DFT results

tetragonal Cd2HgSeTe2 (I-4m2) | PBEsol+D3 | B0: 51 GPa